We ran r2SCAN+rVV10 on BaSc2ZrS6 (P312) and found that its net magnetic moment is 0.00 μB per atom. When KAsO3 (I4132) is calculated with HSE06, the calculated least direct gap is 4.95 eV. When CoFeF6 (P2/m) is calculated with r2SCAN linear response, the magnon bandwidth by linear response is 113 meV, the Curie-Weiss temperature by linear response is -671 K and the magnon speed by linear response is 33.2 km/s. We ran HSE06 on Lu2BiO2 (P-3m1) and found that its net magnetic moment is 0.00 μB per atom. When Bi2RhTe3Cl3 (P31m) is calculated with HSE06, the calculated least direct gap is 1.98 eV and the calculated band gap with spin-orbit coupling is 1.30 eV. We ran PBE on IrPS (Pmn2_1) and found that its shear modulus is 108.9 GPa and its Young's modulus is 272 GPa. When TiV2B2 (Pmc2_1) is calculated with r²SCAN, the volume is 10.4 Å³ per atom. When Li2AuCl3 (R-3m) is calculated with r2SCAN+rVV10, the density is 4.58 g/cm³, the energy above competing phases is 26 meV/atom and the cohesive energy is 3.34 eV/atom. We ran PBE on K4CaU3O12 (Im-3m) and found that its net magnetic moment is 0.00 μB per atom. When KNiCrF6 (F-43m) is calculated with r2SCAN+U, the calculated least direct gap is 3.56 eV. When MgAgP (F-43m) is calculated with r²SCAN, the volume is 18.9 Å³ per atom. We ran r²SCAN on LiBaMg (P4_122) and found that its volume is 35.0 Å³ per atom. When Fe7PdN (I-4m2) is calculated with r²SCAN, the net magnetic moment is 2.23 μB per atom. When KAuI2 (I4/mcm) is calculated with HSE06, the calculated least direct gap is 3.94 eV. We ran r2SCAN+rVV10 on NaBiO2 (Fdd2) and found that its calculated band gap is 1.95 eV. We ran r²SCAN on LaFeNi8Si4 (I4/mcm) and found that its volume is 12.4 Å³ per atom. When Ti2Cu3 (I4/mmm) is calculated with r²SCAN, the largest atomic moment is 0.48 μB, the magnetisation is 0.00 T, the size of the spin polarisation at Fermi level is 0.0 % and the lead of parallel spins over the best other order is -3 meV per magnetic atom. We ran HSE06 on LiDyO2 (Pnma) (remark: 4f levels left out) and found that its calculated band gap is 6.39 eV. When NiCo3Fe2O8 (C2/m) is calculated with r²SCAN, the volume is 9.7 Å³ per atom. When Li4Ag2In (C2/m) is calculated with r2SCAN+rVV10, the formation energy is -0.21 eV per atom. When Cs2CrI4 (P21/c) is calculated with r2SCAN+rVV10, the net magnetic moment is 0.00 μB per atom. When CaCu5-type GdFe5 is calculated with r²SCAN, the net magnetic moment is 0.85 μB per atom. In experiments on it, the saturation moment per atom is 0.833 μB (hexagonal). We ran r2SCAN+rVV10 on EuOI (P4/nmm) and found that its formation energy is -2.54 eV per atom. We ran HSE06 on K2CrTe2 (C2/m) and found that its calculated least direct gap is 0.62 eV.